At the r2SCAN level, Os₆Mg₁₅Sb₂H₃₆ (Pm) shows a density of 5.07 g/cm³, an energy above competing phases of 1 meV/atom and a cohesive energy of 3.18 eV/atom.

At the r2SCAN level, cubic Laves phase Ir₂Th shows a density of 18.11 g/cm³, an energy above competing phases of 7 meV/atom, a cohesive energy of 7.57 eV/atom and a states at Fermi level of 1.05 per eV per atom.

According to r²SCAN+rVV10, SnIn₃Cl₅ (Pc) has a density of 3.88 g/cm³, an energy above competing phases of 78 meV/atom and a cohesive energy of 3.02 eV/atom.

At the r2SCAN level, CoTe (P6₃/mmc) shows a density of 8.30 g/cm³, an energy above competing phases of 86 meV/atom, a cohesive energy of 3.54 eV/atom and a states at Fermi level of 0.31 per eV per atom. In the lab, it shows a density of 8.77 g/cm³ (B8).

At the r2SCAN level, Sr2PtH6 (Cmce) shows a density of 5.75 g/cm³, an energy above competing phases of -38 meV/atom and a cohesive energy of 3.26 eV/atom.

According to r²SCAN+rVV10, Sr2SbI (R-3m) has a density of 4.46 g/cm³, an energy above competing phases of 9 meV/atom and a cohesive energy of 3.59 eV/atom.

At the PBE level, CuLa (Pm3̄m) shows a density of 6.84 g/cm³, a cohesive energy of 4.01 eV/atom and a states at Fermi level of 0.93 per eV per atom.

According to r²SCAN+rVV10, ZrSiS₄ (P1̄) has a density of 3.06 g/cm³, an energy above competing phases of 20 meV/atom and a cohesive energy of 5.11 eV/atom.

At the r2SCAN level, α-SnS (Pnma) shows a density of 4.90 g/cm³, an energy above competing phases of -79 meV/atom and a cohesive energy of 3.60 eV/atom. In the lab, it shows a density of 5.08 g/cm³ (288 to 298 K) and a cohesive energy of 682 kJ/mol (heats of formation).

At the r2SCAN level, WC-type ZrS (P-6m2) shows a density of 5.72 g/cm³, a cohesive energy of 6.18 eV/atom and a states at Fermi level of 0.07 per eV per atom.

According to r2SCAN, PdAcGe₃ (I4mm) has a density of 8.65 g/cm³, an energy above competing phases of -20 meV/atom, a cohesive energy of 4.55 eV/atom and a states at Fermi level of 0.22 per eV per atom.

At the PBE level, Cd₂PtBa (Cmcm) shows a density of 8.65 g/cm³, an energy above competing phases of -22 meV/atom, a cohesive energy of 2.76 eV/atom and a states at Fermi level of 0.50 per eV per atom.

At the vdW-DF3-opt2 level, BiAgSCl₂ (Cmcm) shows a density of 5.85 g/cm³ and an energy above competing phases of -33 meV/atom.

At the r²SCAN+rVV10 level, YLiTe₂ (I4̄2d) shows a density of 3.99 g/cm³ and a cohesive energy of 4.01 eV/atom.

At the r²SCAN+rVV10 level, LuCBr (C2/m) shows a density of 7.38 g/cm³, an energy above competing phases of 62 meV/atom, a cohesive energy of 5.83 eV/atom and a states at Fermi level of 0.21 per eV per atom.

At the r2SCAN level, AcRuSb2 (P4/nmm) shows a density of 8.76 g/cm³, an energy above competing phases of 106 meV/atom, a cohesive energy of 4.49 eV/atom and a states at Fermi level of 0.49 per eV per atom.

According to r2SCAN, Ba2HfSiO6 (Fm-3m) has a density of 7.71 g/cm³, an energy above competing phases of 165 meV/atom and a cohesive energy of 6.50 eV/atom.

According to LDA, Li2CdSiO4 (Pmn21) has a density of 4.34 g/cm³.

At the r2SCAN level, VKTeO₅ (P1̄) shows a density of 3.41 g/cm³, an energy above competing phases of 13 meV/atom and a cohesive energy of 4.74 eV/atom.

At the r2SCAN level, Li4AsCl (I41/a) shows a density of 2.02 g/cm³, an energy above competing phases of 67 meV/atom and a cohesive energy of 2.92 eV/atom.

At the r2SCAN level, SnBa (Cmcm) shows a density of 5.32 g/cm³, an energy above competing phases of -60 meV/atom, a cohesive energy of 3.50 eV/atom and a states at Fermi level of 0.25 per eV per atom.

According to r²SCAN+rVV10, AcPbI (P3̄m1) has a density of 7.49 g/cm³, an energy above competing phases of 161 meV/atom, a cohesive energy of 3.84 eV/atom and a states at Fermi level of 0.37 per eV per atom.

At the PBE level, Pd₅Ba (P6/mmm) shows a density of 9.35 g/cm³, an energy above competing phases of -44 meV/atom, a cohesive energy of 3.76 eV/atom and a states at Fermi level of 1.00 per eV per atom. As measured, it has a density of 9.66 g/cm³ (CaCu5 type, X-ray density, X-ray powder diffraction).

At the r²SCAN+rVV10 level, cubic SnCsBr₃ (Pm3̄m) shows a density of 4.24 g/cm³, an energy above competing phases of 6 meV/atom and a cohesive energy of 3.09 eV/atom.